{"compound": "CaBaSb", "space_group": "P4/nmm, no. 129", "method": "DFT (PBEsol)", "remark": "without LO-TO splitting", "highest zone-center phonon [cm-1]": 204}
{"compound": "Nb5S2", "space_group": "I4/mmm, no. 139", "method": "rVV10", "remark": "without LO-TO splitting", "highest zone-center phonon [cm-1]": 297}
{"compound": "AuCsS2O8", "space_group": "P-1, no. 2", "method": "MACE-MPA-0 (machine-learned potential)", "remark": "without LO-TO splitting", "highest zone-center phonon [cm-1]": 1214}
{"compound": "Ga3B3As4P2", "space_group": "P3m1, no. 156", "method": "PET-MAD-S 1.6 (machine-learned potential)", "remark": "without LO-TO splitting", "highest zone-center phonon [cm-1]": 724}
{"compound": "SrVNiAs2", "space_group": "I-4m2", "method": "MACE-MPA-0 (machine-learned potential)", "remark": "without LO-TO splitting", "highest zone-center phonon [cm-1]": 243}
{"compound": "C28H22O2S4", "space_group": "P21/c, no. 14", "system": "at p = 3 GPa", "method": "rVV10", "remark": "without LO-TO splitting", "highest zone-center phonon [cm-1]": 3182}
{"compound": "TaPt2Ni", "space_group": "I4/mmm", "method": "HSE06 hybrid DFT", "remark": "without LO-TO splitting", "highest zone-center phonon [cm-1]": 206}
{"compound": "AlAuPtSc", "space_group": "F-43m, no. 216", "method": "MACE-MPA-0 (machine-learned potential)", "remark": "without LO-TO splitting", "highest zone-center phonon [cm-1]": 238}
{"compound": "Be4MgTe5", "space_group": "I-4m2", "method": "DFT (PBEsol)", "remark": "without LO-TO splitting", "highest zone-center phonon [cm-1]": 519}
{"compound": "AlZnPSe", "space_group": "R3m, no. 160", "method": "PBEsol+U", "remark": "without LO-TO splitting", "highest zone-center phonon [cm-1]": 436}
{"compound": "Rb2Au6SnPb", "space_group": "R3m", "method": "PET-OMat-S (machine-learned potential)", "remark": "without LO-TO splitting", "highest zone-center phonon [cm-1]": 160}
{"compound": "LaRhGa4Si2", "space_group": "P4/mmm", "method": "HSE06 hybrid DFT", "remark": "without LO-TO splitting", "highest zone-center phonon [cm-1]": 461}
{"compound": "Rh3Te2", "space_group": "R32, no. 155", "method": "DFT (PBEsol)", "remark": "without LO-TO splitting", "highest zone-center phonon [cm-1]": 226}
{"compound": "AgNi3Ir4", "space_group": "P-4m2, no. 115", "method": "MACE-MPA-0 (machine-learned potential)", "remark": "without LO-TO splitting", "highest zone-center phonon [cm-1]": 203}
{"compound": "Si2H2Cl4", "space_group": "P21/c, no. 14", "method": "rVV10", "remark": "without LO-TO splitting", "highest zone-center phonon [cm-1]": 2212}
{"compound": "YZn2SrTe4", "space_group": "P2/m, no. 10", "method": "DFT (PBEsol)", "remark": "without LO-TO splitting", "highest zone-center phonon [cm-1]": 170}